Formula  Space group  Functional  Re ε$_{r}$ at 633 nm wavelength  ε$_{2}$ at 633 nm
monoclinic PdGeAs$_{4}$  P2$_{1}$/c  r2SCAN meta-GGA  5.8  31